hydroxylated h-La₂O₃(0001) with 10.0 OH/nm², reaction OH* + MeOH → OMe* + H2O (surface group's replacement), 1.20 nm² cell by HSE06-D3(BJ)//r2SCAN+rVV10 (remark: not checked against measurements) -> energy of adsorption before reaction, with negative values for bound states -1.08 eV, reaction energy from separated reactants to separated products -0.13 eV, energy of the adsorbed products relative to the separated reactants, before desorption -0.50 eV, desorption energy E_des (gaseous product) 0.37 eV
low-cristobalite SiO₂(101) carrying 4.9 single silanol (≡Si–OH) sites per nm², etch step (*CH2)SiF(CH3)2 + HCl(g) → *CH3 + SiClF(CH3)2(g) (HCl breaking the last Si-C back bond), 1.63 nm² cell by HSE06-D3(BJ)//r2SCAN+rVV10 (remark: not checked against measurements) -> energy change on adsorption of the intact reactant (negative if bound) -0.41 eV, reaction energy from separated reactants to separated products -0.58 eV, reaction energy before product desorption (relative to isolated reactants) -1.05 eV, desorption energy E_des of the volatile product 0.48 eV